{"formula": "gaseous BMe2(OPh)", "case": "name: dimethyl(phenoxy)borane", "xc": "ωB97M-V//ωB97X-D3(BJ)", "C(2p) character of the hole left by vertical ionisation [%]": 86, "O(2p) character of the hole left by vertical ionisation [%]": 11, "rms radius of the hole orbital for vertical ionization [Å]": 1.9}
{"formula": "gaseous PdF(acac)", "case": "name: (acetylacetonato)fluoropalladium", "xc": "ωB97M-V//ωB97X-D3(BJ)", "C(2p) character of the hole left by vertical ionisation [%]": 51, "O(2p) character of the hole left by vertical ionisation [%]": 35, "Pd(4d) character of the hole left by vertical ionisation [%]": 8, "rms radius of the hole orbital for vertical ionization [Å]": 1.9}